Simulation summary

At the r2SCAN level, Ga2NbZr2 (space group P4/mbm) (remark: metallic, and in good metals electrons carry most of the heat) shows a Pugh's ratio B/G of 1.52, a P-wave velocity V_P of 5.73 km s⁻¹, a transverse speed of sound of 3.39 km s⁻¹, a mean sound speed of 3.76 km s⁻¹, a Debye temperature T_D of 420 K and a minimal lattice thermal conductivity (k_min) of 0.98 W/mK. According to r2SCAN+rVV10, Ba3SrNi2 (space group C2/m) (remark: metallic, and in good metals electrons carry most of the heat) has a Pugh's ratio B/G of 1.64, a P-wave velocity V_P of 2.36 km s⁻¹, a transverse speed of sound of 1.37 km s⁻¹, a mean sound speed of 1.52 km s⁻¹, a Debye temperature T_D of 130 K and a minimal lattice thermal conductivity (k_min) of 0.24 W/mK. At the r2SCAN level, In6Pd4Sr (space group I-42m) (remark: metallic, and in good metals electrons carry most of the heat) shows a Pugh's ratio B/G of 2.60, a P-wave velocity V_P of 3.94 km s⁻¹, a transverse speed of sound of 1.99 km s⁻¹, a mean sound speed of 2.23 km s⁻¹, a Debye temperature T_D of 235 K and a minimal lattice thermal conductivity (k_min) of 0.55 W/mK. According to r2SCAN, Ag6F8Pd (space group P-31m) has a Pugh's ratio B/G of 4.53, a P-wave velocity V_P of 3.35 km s⁻¹, a transverse speed of sound of 1.38 km s⁻¹, a mean sound speed of 1.56 km s⁻¹, a Debye temperature T_D of 191 K and a minimal lattice thermal conductivity (k_min) of 0.57 W/mK. At the r2SCAN level, AlCaFGe (space group P4/nmm) shows a Pugh's ratio B/G of 1.80, a P-wave velocity V_P of 5.50 km s⁻¹, a transverse speed of sound of 3.11 km s⁻¹, a mean sound speed of 3.45 km s⁻¹, a Debye temperature T_D of 393 K and a minimal lattice thermal conductivity (k_min) of 0.95 W/mK. At the r2SCAN level, Co2IrRuTa2Zn2 (space group P-4m2) (remark: metallic, and in good metals electrons carry most of the heat) shows a Pugh's ratio B/G of 2.80, a P-wave velocity V_P of 4.93 km s⁻¹, a transverse speed of sound of 2.42 km s⁻¹, a mean sound speed of 2.72 km s⁻¹, a Debye temperature T_D of 337 K and a minimal lattice thermal conductivity (k_min) of 0.94 W/mK. According to r2SCAN, ScZn9Zr2 (space group R-3m) (remark: metallic, and in good metals electrons carry most of the heat) has a Pugh's ratio B/G of 1.84, a P-wave velocity V_P of 5.09 km s⁻¹, a transverse speed of sound of 2.86 km s⁻¹, a mean sound speed of 3.18 km s⁻¹, a Debye temperature T_D of 375 K and a minimal lattice thermal conductivity (k_min) of 0.94 W/mK. According to r2SCAN, CoIr5 (space group C2/m) (remark: metallic, and in good metals electrons carry most of the heat) has a Pugh's ratio B/G of 1.62, a P-wave velocity V_P of 5.46 km s⁻¹, a transverse speed of sound of 3.18 km s⁻¹, a mean sound speed of 3.53 km s⁻¹, a Debye temperature T_D of 438 K and a minimal lattice thermal conductivity (k_min) of 1.1 W/mK. According to r2SCAN+rVV10, Sr3Rh2Bi4 (space group C2/m) (remark: metallic, and in good metals electrons carry most of the heat) has a Pugh's ratio B/G of 2.59, a P-wave velocity V_P of 2.99 km s⁻¹, a transverse speed of sound of 1.51 km s⁻¹, a mean sound speed of 1.69 km s⁻¹, a Debye temperature T_D of 165 K and a minimal lattice thermal conductivity (k_min) of 0.36 W/mK. According to r2SCAN, GaLaN (space group Cmcm) (remark: metallic, and in good metals electrons carry most of the heat) has a Pugh's ratio B/G of 1.89, a P-wave velocity V_P of 5.04 km s⁻¹, a transverse speed of sound of 2.81 km s⁻¹, a mean sound speed of 3.13 km s⁻¹, a Debye temperature T_D of 354 K and a minimal lattice thermal conductivity (k_min) of 0.86 W/mK. According to r2SCAN, MnIr3Al2 (space group P-3m1) (remark: metallic, and in good metals electrons carry most of the heat) has a Pugh's ratio B/G of 1.85, a P-wave velocity V_P of 5.46 km s⁻¹, a transverse speed of sound of 3.06 km s⁻¹, a mean sound speed of 3.40 km s⁻¹, a Debye temperature T_D of 424 K and a minimal lattice thermal conductivity (k_min) of 1.1 W/mK. According to r2SCAN, AgAl11O17 (space group Ama2) has a Pugh's ratio B/G of 2.46, a P-wave velocity V_P of 8.29 km s⁻¹, a transverse speed of sound of 4.25 km s⁻¹, a mean sound speed of 4.77 km s⁻¹, a Debye temperature T_D of 647 K and a minimal lattice thermal conductivity (k_min) of 1.9 W/mK. According to r2SCAN, BaNb2O8Ti (space group C2/m) has a Pugh's ratio B/G of 1.63, a P-wave velocity V_P of 4.40 km s⁻¹, a transverse speed of sound of 2.56 km s⁻¹, a mean sound speed of 2.84 km s⁻¹, a Debye temperature T_D of 331 K and a minimal lattice thermal conductivity (k_min) of 0.81 W/mK. According to r2SCAN, F4Fr2Mg (space group I4/mmm) has a Pugh's ratio B/G of 1.84, a P-wave velocity V_P of 2.92 km s⁻¹, a transverse speed of sound of 1.64 km s⁻¹, a mean sound speed of 1.82 km s⁻¹, a Debye temperature T_D of 202 K and a minimal lattice thermal conductivity (k_min) of 0.48 W/mK. At the r2SCAN+rVV10 level, P2Pb2Ra (space group R-3m) shows a Pugh's ratio B/G of 1.60, a P-wave velocity V_P of 3.01 km s⁻¹, a transverse speed of sound of 1.76 km s⁻¹, a mean sound speed of 1.95 km s⁻¹, a Debye temperature T_D of 185 K and a minimal lattice thermal conductivity (k_min) of 0.37 W/mK. At the r2SCAN level, Cu2In5Ti4 (space group P2/m) (remark: metallic, and in good metals electrons carry most of the heat) shows a Pugh's ratio B/G of 1.62, a P-wave velocity V_P of 4.97 km s⁻¹, a transverse speed of sound of 2.89 km s⁻¹, a mean sound speed of 3.21 km s⁻¹, a Debye temperature T_D of 362 K and a minimal lattice thermal conductivity (k_min) of 0.86 W/mK. At the r2SCAN level, CeB4 (space group P4/mbm) (remark: metallic, and in good metals electrons carry most of the heat) shows a Pugh's ratio B/G of 1.02, a P-wave velocity V_P of 8.45 km s⁻¹, a transverse speed of sound of 5.51 km s⁻¹, a mean sound speed of 6.04 km s⁻¹, a Debye temperature T_D of 821 K and a minimal lattice thermal conductivity (k_min) of 2.3 W/mK. At the r2SCAN level, Nb2Rh2Ti3 (space group I4/mmm) (remark: metallic, and in good metals electrons carry most of the heat) shows a Pugh's ratio B/G of 3.16, a P-wave velocity V_P of 5.64 km s⁻¹, a transverse speed of sound of 2.66 km s⁻¹, a mean sound speed of 3.00 km s⁻¹, a Debye temperature T_D of 355 K and a minimal lattice thermal conductivity (k_min) of 0.97 W/mK. At the r2SCAN level, AlLaSiZn2 (space group Imm2) (remark: metallic, and in good metals electrons carry most of the heat) shows a Pugh's ratio B/G of 1.56, a P-wave velocity V_P of 5.27 km s⁻¹, a transverse speed of sound of 3.10 km s⁻¹, a mean sound speed of 3.43 km s⁻¹, a Debye temperature T_D of 383 K and a minimal lattice thermal conductivity (k_min) of 0.89 W/mK. At the r2SCAN level, Ga6La2Sn (space group P-3m1) (remark: metallic, and in good metals electrons carry most of the heat) shows a Pugh's ratio B/G of 1.87, a P-wave velocity V_P of 4.10 km s⁻¹, a transverse speed of sound of 2.29 km s⁻¹, a mean sound speed of 2.55 km s⁻¹, a Debye temperature T_D of 272 K and a minimal lattice thermal conductivity (k_min) of 0.62 W/mK. According to r2SCAN, Al4Ir5Ti (space group P4/mmm) (remark: metallic, and in good metals electrons carry most of the heat) has a Pugh's ratio B/G of 1.94, a P-wave velocity V_P of 5.59 km s⁻¹, a transverse speed of sound of 3.09 km s⁻¹, a mean sound speed of 3.45 km s⁻¹, a Debye temperature T_D of 429 K and a minimal lattice thermal conductivity (k_min) of 1.1 W/mK. According to r2SCAN, Ba2InO6Zr (space group Fm-3m) (remark: metallic, and in good metals electrons carry most of the heat) has a Pugh's ratio B/G of 1.92, a P-wave velocity V_P of 5.90 km s⁻¹, a transverse speed of sound of 3.27 km s⁻¹, a mean sound speed of 3.65 km s⁻¹, a Debye temperature T_D of 439 K and a minimal lattice thermal conductivity (k_min) of 1.1 W/mK. At the r2SCAN level, CeOsSi3 (space group I4mm) (remark: metallic, and in good metals electrons carry most of the heat) shows a Pugh's ratio B/G of 1.72, a P-wave velocity V_P of 5.30 km s⁻¹, a transverse speed of sound of 3.03 km s⁻¹, a mean sound speed of 3.37 km s⁻¹, a Debye temperature T_D of 385 K and a minimal lattice thermal conductivity (k_min) of 0.93 W/mK. According to r2SCAN+U+rVV10, Cl3CrRb (space group C2/c) has a Pugh's ratio B/G of 2.43, a P-wave velocity V_P of 3.15 km s⁻¹, a transverse speed of sound of 1.62 km s⁻¹, a mean sound speed of 1.82 km s⁻¹, a Debye temperature T_D of 183 K and a minimal lattice thermal conductivity (k_min) of 0.41 W/mK.